Simulation summary

When the Cd1 Hg1 S3 Zn1(100) surface [P21] (film 12.0 angstroms in thickness) is calculated with r2SCAN+D3(BJ), the ionisation energy is 6.1 eV. We ran hybrid DFT (HSE06) on the Ge2 S1 Te1(010) surface [P21/m] (film 6.0 angstroms in thickness) and found that its ionisation energy is 5.2 eV. We ran PBEsol+D3 on the Al1 As3 Ga2(100) surface [C2] (film 6.0 angstroms in thickness) and found that its ionisation energy is 5.1 eV. When the Al1 N1 Ni1 O1(101) surface [P4/nmm] (film 9.4 angstroms in thickness) is calculated with DFT (PBEsol), the ionisation energy is 4.3 eV. We ran DFT (PBEsol) on the Au1 Ba1 Sc1 Se3(010) surface [P21/m] (film 4.1 angstroms in thickness) and found that its ionisation energy is 5.3 eV. We ran DFT (PBEsol) on the Ag1 Cs3 F4(100) surface [Immm] (film 10.1 angstroms in thickness) and found that its ionisation energy is 3.0 eV. We ran vdW-DF on an atomically thin sheet of Bi1 Sb1 Se1 Te2 [Cm] (1L) and found that its ionisation energy is 5.1 eV. We ran HISS on the Ge3 Sn2 Te5(010) surface [Cm] (film 4.3 angstroms in thickness) and found that its ionisation energy is 4.7 eV. We ran DFT (r2SCAN) on the Cd2 Hg1 Te3(100) surface [Pmn21] (film 9.2 angstroms in thickness) and found that its ionisation energy is 5.4 eV. We ran DFT (PBEsol) on the (11-20) surface of Ca2NCl [P63/mmc] (9.0 Å film) and found that its ionisation energy is 3.1 eV. When the (11-20) surface of InMnVF6 [P312] (8.2 Å film) is calculated with DFT (r2SCAN), the ionisation energy is 5.3 eV. We ran hybrid DFT (HSE06) on the Cd2 Hg1 Mg2 S5(010) surface [Cm] (film 8.2 angstroms in thickness) and found that its ionisation energy is 6.8 eV. When the K1 Na2 P1(100) surface [Pmmn] (film 19.6 angstroms in thickness) is calculated with PBEsol+D3(BJ), the ionisation energy is 2.7 eV. We ran hybrid DFT (HSE06) on the (100) surface of CdHg4SeTe4 [Imm2] (9.1 Å film) and found that its ionisation energy is 5.5 eV. We ran DFT (r2SCAN) on the Ca5 Mg1 S6(010) surface [C2/m] (film 11.8 angstroms in thickness) and found that its ionisation energy is 4.6 eV. We ran hybrid DFT (HSE06) on the As4 B5 Sb1(11-20) surface [R3m] (film 6.9 angstroms in thickness) and found that its ionisation energy is 5.6 eV. We ran DFT (PBEsol) on the Br4 Cl2 Re1 Tl2(001) surface [C2/m] (film 11.8 angstroms in thickness) (remark: not the ground state) and found that its ionisation energy is 5.4 eV. When the O5 Ti1 V2(001) surface [Cmcm] (film 4.9 angstroms in thickness) is calculated with r2SCAN+D3(BJ)-ATM, the ionisation energy is 3.9 eV. When the Cd1 Ge1 K2 O4(100) surface [I-4] (film 5.9 angstroms in thickness) is calculated with r2SCAN+D3(BJ)-ATM, the ionisation energy is 4.5 eV. When the Al2 O7 V2(001) surface [C2/c] (film 9.7 angstroms in thickness) is calculated with HISS, the ionisation energy is 8.5 eV. When the O5 Rb1 Sr2 Ta1(010) surface [Immm] (film 9.4 angstroms in thickness) is calculated with DFT (PBEsol), the ionisation energy is 4.8 eV. We ran hybrid DFT (HSE06) on the (010) surface of Ba5Bi2O2 [C2/m] (8.3 Å film) and found that its ionisation energy is 2.4 eV. When an atomically thin sheet of S1 Se1 Si1 [P21/c] (3-layer stack) is calculated with HSE06+D3, the ionisation energy is 6.9 eV. When the In1 Sc1 Se2(11-20) surface [R-3m] (film 5.8 angstroms in thickness) is calculated with MS2, the ionisation energy is 4.3 eV.